| Formula | Space group | System | Theory | Result |
|---|---|---|---|---|
| RbKAu6S4 | Cm | - | LDA | electron band mass 0.35 m0 |
| InAlS$_{3}$ | R$\bar{3}$c, No. 167 | - | optB86b-vdW | m$_{h}$* (harmonic average over directions) 0.335 m0 |
| InSe | - | 2D slab, -0.75% biaxial strain in its plane | LDA | CBM depth below vacuum 4.76 eV |
| GeBi$_{3}$SbS$_{7}$ | P3m1, No. 156 | - | rev-vdW-DF2 | electron band mass 0.22 m0 |
| Sc$_{4}$YN$_{5}$ | R$\bar{3}$m, No. 166 | - | PET-OMAD-S (machine-learned potential) | ΔE$_{f}$ -2.02 eV per atom |
| SiHfO$_{4}$ | Cmmm, No. 65 | - | PBE0 | theoretical minimum direct band gap 4.266 eV |
| W$_{4}$SSe$_{7}$ | Pm, No. 6 | +3.6% shear strain between [010] and [001] | PBE+D3(BJ) | m$_{h}$* (harmonic average over directions) 0.818 m0; E$_{strain}$ 1.753 meV atom⁻¹; shear component of the stress tensor 0.767 GPa |
| ScGe2SbS5 | P3m1 | - | LDA | ΔE$_{f}$ -0.81 eV per atom |